First-principles data

compound & space group & functional & ΔHf [eV atom⁻¹] \\
\hline
rhombohedral Ba1 Mn1 O8 S2 & R-3 & r2SCAN+U & -2.2 \\
Cd2SeS & P-4m2 & r2SCAN+rVV10 & -0.7 \\
orthorhombic Gd3 O7 Sb1 & Cmcm & DFT-r2SCAN & -3.2 \\
layered antiperovskite Li7O2Br3 & I4/mmm & DFT-r2SCAN & -1.8 \\
alpha-BaZn2As2 & - & DFT-r2SCAN & -0.8 \\
Y7Pt3 & P63mc & DFT-r2SCAN & -0.9 \\
orthorhombic Al1 Ba3 Cl1 S4 & Pnma & r2SCAN+rVV10 & -2.3 \\
BaAlH5 & Pna21 & DFT-r2SCAN & -0.4 \\
rhombohedral Ba4 Ca1 Mn2 Mo1 O12 & R3m & r2SCAN+U & -2.7 \\
Ag2MgP2S6 & C2/c & r2SCAN+rVV10 & -0.6 \\
tetragonal S1 Sc5 Se4 & I4/m & DFT-r2SCAN & -1.9 \\
tetragonal Ag1 Al1 S4 Si1 & I-4 & DFT-r2SCAN & -0.8 \\